PBEsol, harmonic predicts that AcTe (#225) has a lowest optical phonon at Γ (negative if imaginary) by PBEsol of 137 cm⁻¹, a highest phonon at Γ without the LO shift by PBEsol of 137 cm⁻¹, a lowest phonon among the waves that double the cell (negative if imaginary) by PBEsol of 33 cm⁻¹, a most imaginary phonon (negative, or 0 if there is none) by PBEsol of 0 cm⁻¹, a top of the phonon spectrum by PBEsol of 137 cm⁻¹ and a mean phonon frequency by PBEsol of 89 cm⁻¹.